Computed values

[RPBE ΔSCF on r2SCAN+rVV10 geometries] bare NiAl(110) surface, surface Al atom (bonded to 6 Ni and 3 Al, and to F of the adsorbate; 0.2 Å above the adsorbate-free surface's top heavy atom; one of 4 alike) beside intact adsorbed WF6, surface concentration Γ = 1.08 nm⁻² (remark: its lab check passed, but had no case like this; partly dissociated, with a bond stretched by over 18%; may be in another magnetic state; at best metastable, as a reacted form is lower): core-level Al 2p3/2 binding-energy shift (relative to the substrate's own line) = 0.47 eV
[HSE06 + transition-state theory with a kT/h prefactor] near-interfacial V_O in an amorphous Al2O3/InGaZnO4 bilayer, both layers amorphous, 2.4 Å into the amorphous InGaZnO4 from interface 1, total charge +1, reaction: H in the O vacancy → the vacancy + H on a nearby anion (remark: one path at one site in one model; the products have a lower arrangement; not checked against measurements): log10 of the zero-point-corrected reverse rate per second (at 125 °C) = 0.4, log10 of the zero-point-corrected reverse rate per second (at 400 °C) = 5.8
[rev-vdW-DF2] H-transfer step from adsorbed CH2C to the Mo(111) surface, CH2C* → CHC* + H*: C-H distance in the transition state (breaking bond) = 1.48 Å, magnitude of the transition state's imaginary frequency (rigid slab) = 818 cm-1, net Bader charge on the adsorbate in the transition state = -1.54 e, zero-point correction to the forward barrier = -0.17 eV
[r2SCAN+rVV10//rev-vdW-DF2] the reaction Ti(C6H6)* → Ti(cyclo[CCHCHCHCHCH])* + H* on N/Ti-terminated TiN(100) (remark: the same calculation in rev-vdW-DF2 missed its lab check): activation barrier from the adsorbed reactant = 1.53 eV
[RPBE//rev-vdW-DF2] SiFI2(ads) on TaSi2(10-12) with Si termination (remark: the same calculation in rev-vdW-DF2 missed its lab check; some starts fell apart, so it may be short-lived): formation energy (against HF(g), SiH4(g), HI(g) and H2(g)) = -2.56 eV
[B2GP-PLYP-D3(BJ)//ωB97X-D3(BJ)] gas-phase ion-pair formation e⁻ + Sn(hmds)2 → Sn(hmds)⁺ + hmds⁻ + e⁻, hmds: bis(trimethylsilyl)amido (remark: not checked against measurements): thermochemical threshold energy at 0 K = 6.56 eV
[DFT-HSE06] m-HfO2, complex of Hf-site Al and a H interstitial (Al_Hf–H_i), net spin moment: 1 μB for charge -1, 0 μB for charge -2, metastable defect configuration for charge -2 (remark: one charge is never the lowest (negative U); a lower electronic state was found; one charge would lose its carrier to a band; depends on the cell's size; such barriers missed their lab check, and real ones can be far lower): classical capture barrier from the configuration-coordinate curves (electron capture at charge -1) = 0.22 eV, Marcus capture barrier (electron capture at charge -1) = 0.21 eV
[r2SCAN+rVV10] amorphous-state AlOF, reaction Al* + pyridine(g) → Al(py)* (py = pyridine) at a top Al atom (originally bonded to 4 F and 2 O), rebuilt surface geometry, in-plane cell area 1.39 nm² (remark: not checked against measurements; a state may be metastable; one site of one small amorphous model): reaction energy of the ligand's uptake = -1.48 eV
[PBEsol ΔSCF on r2SCAN+rVV10 geometries] hydroxyl-terminated hexagonal La2O3(0001) with a surface OH density of 10.0 nm⁻², Zr atom (in C9H17N2Zr; bonded to 2 N and 5 C, and to 2 O of the surface) of the adsorbed product of the step O-H* + ZrCp(NMe2)3 → O-Zr(C5H5)(NMe2)2* + HNMe2, surface concentration Γ = 0.83 nm⁻² (remark: its lab check passed, but had no case like this; one of several forms of this termination; the surface is metastable, as it has a lower form; its calibration, in a metal, may not carry over; the product may have lower forms; a little less sure, as it converged slowly; less sure for a transition metal in a compound): core-level Zr 3d5/2 binding energy (from the vacuum level of the adsorbate-free surface, calibrated to one measured line) = 184.17 eV
[ωB97M-V without VV10//ωB97X-D3(BJ)] gaseous AuCl(CNMe), name: chloro(methyl isocyanide)gold: dipole moment = 10.21 D
[r2SCAN+rVV10 with HSE06 band edges] 2H-WSe2, W-site Mo (Mo_W), atoms exchanged with reservoirs of the pure elements (remark: not checked against measurements): formation energy with Fermi level in mid gap = -0.44 eV, most stable charge with Fermi level in mid gap = 0.00 e
[DFT-r2SCAN] amorphous indium-gallium oxide (1:5 In:Ga), O atom (bonded to 1 In and 2 Ga; 2.83 Å from the defect) at an O vacancy holding one H (charge -1; as H on metal; the missing O was bonded to 3 Ga; nearest metals Ga at 1.6 Å, In at 1.8 Å, Ga at 2.1 Å, Ga at 3.1 Å and Ga at 3.4 Å) (remark: such values missed their lab check; a learned potential made the glass; metals trap two of the electrons, and in HSE06 such forms are almost never as stable as charge +1): quadrupole coupling C_Q of ¹⁷O = -6.11 MHz, field-gradient asymmetry η = 0.20